According to DFT-r2SCAN, triclinic Tl4Al2SiTe2S5 (P-1, #2) has a net spin moment of 0.00 μB/atom. According to DFT-r2SCAN, tetragonal Ta7Nb2Pb2(001) surface (I4/mmm, #139) has a surface energy σ of 0.18 J/m². At the DFT-r2SCAN level, rhombohedral Ca6FeCrN6 (R3, #146) shows a largest site-resolved magnetic moment of 2.73 μB and a net magnetization of 0.11 T. According to DFT-r2SCAN, monoclinic MgCdBe2S4 (Pc, #7) has a V/N of 18.6 Å^3/atom. According to DFT-r2SCAN, tetragonal V6CN (P42nm, #102) has a net spin moment of 0.00 μB/atom. According to DFT-r2SCAN, O at infinite dilution in hexagonal ordered W0.5Mo0.5C (P-6m2, #187) has an E_sol(O_C) of -2.77 eV, a C-site substitutional solution enthalpy of O at solute saturation of 0.36 eV and a relaxation volume of O on the C site of 0.0 Å3. According to DFT-r2SCAN, cubic Tl12Si5O16 (I23, #197) has a calculated minimum direct band gap of 1.16 eV. According to DFT-r2SCAN, a neutral oxygen monovacancy (VO) in spinel Li2MoO4 (oxygen chemical potential at its upper limit) has a formation enthalpy of 5.02 eV.